Formula	System	Functional	Remark	Result
interstitial H near the interfaces of the HfO2/SiO2 stack on Si(001)	4.8 Å on the HfO2 side of interface 2, the first interface of SiO2 with HfO2, bonds to 1 O (q = +1), to 3 Hf (q = -1)	DFT-HSE06	one site in one model; this method missed its lab check	ε(+1/-1) − E_VBM, Si 0.20 eV; energy from the +1/-1 defect level up to the conduction band minimum of silicon 0.93 eV; thermodynamic transition level ε(+1/-1) relative to the valence band maximum of amorphous SiO2 3.74 eV; conduction band minimum of amorphous SiO2 minus the (+1/-1) charge transition level 3.73 eV; thermodynamic transition level ε(+1/-1) relative to the valence band maximum of amorphous HfO2 3.42 eV; conduction band minimum of amorphous HfO2 minus the (+1/-1) charge transition level 2.13 eV
interstitial hydrogen near the SiO2/Si(110) heterointerface	Δz = 0.3 Å into Si from interface 1, 1 Si bonded in the +1 state, 1 Si in the -1 state	TASK	one site in one model; a metastable level in HSE06; its rebonding leaves an atom further out short of a bond; the same calculation in HSE06 missed its lab check	ε(0/-1) − E_VBM, Si 0.26 eV
B on Si's site near the interface of Si4O5N2 on Si(001)	1.1 Å into the Si from interface 1	TASK	one site in one model; a metastable level in HSE06; the same calculation in HSE06 missed its lab check	ε(+1/0) − E_VBM, Si 0.54 eV; ε(0/-1) − E_VBM, Si 0.13 eV
C on Si's site with added H near the interface of Si3N4 on Si(001)	3.8 Å into the Si from interface 1	TASK	one site in one model; the same calculation in HSE06 missed its lab check	ε(+1/-1) − E_VBM, Si 1.00 eV